Computed values

Crystal; Symmetry; Functional; Result
Ta5W4Au; P4/mmm; DFT (r2SCAN); "interband imaginary permittivity ε″ at 3 eV 18; interband imaginary permittivity ε″ at 5 eV 17"
orthorhombic GaAg6Mg5; Immm; DFT (r2SCAN); "interband imaginary permittivity ε″ at 0.5 eV 78; interband imaginary permittivity ε″ at 0.75 eV 31; interband imaginary permittivity ε″ at 1 eV 14; interband imaginary permittivity ε″ at 1.25 eV 12; interband imaginary permittivity ε″ at 1.5 eV 13; interband imaginary permittivity ε″ at 2 eV 21"